First-principles data

formula & space group & system & method & remark & highest phonon wavenumber at q = 0 (without LO–TO splitting) [cm⁻¹] \\
\hline
TaOsP & Pnma, No. 62 & - & PET-MAD-S 1.6 (machine-learned potential) & without LO-TO splitting & 416 \\
CsGaCdCl6 & P312, No. 149 & - & MACE-MPA-0 (machine-learned potential) & without LO-TO splitting & 265 \\
Ti4RuNiAl6 & Imm2 & - & MACE-MPA-0 (machine-learned potential) & without LO-TO splitting & 343 \\
Mn2NiSi & I4/mmm, No. 139 & - & LDA & without LO-TO splitting & 364 \\
Co4Ni3 & Cm & - & PET-OMat-S (machine-learned potential) & without LO-TO splitting & 259 \\
Ti2Co2Al & Immm, No. 71 & - & HSE06 & without LO-TO splitting & 399 \\
CrTiCl5 & Immm & - & PBEsol & without LO-TO splitting & 392 \\
GaScAl2N4 & I-4m2 & - & MACE-MPA-0 (machine-learned potential) & without LO-TO splitting & 591 \\
UCd2O5 & C2/c, No. 15 & - & PBEsol & without LO-TO splitting & 705 \\
CrTiBr5 & Immm, No. 71 & - & PBEsol & without LO-TO splitting & 285 \\
C16H15 & P-1, No. 2 & at 0.5 GPa & SevenNet-l3i5+D3(BJ) (machine-learned potential) & without LO-TO splitting & 3148 \\
HfIrNi & Cmcm, No. 63 & - & PBEsol & without LO-TO splitting & 262 \\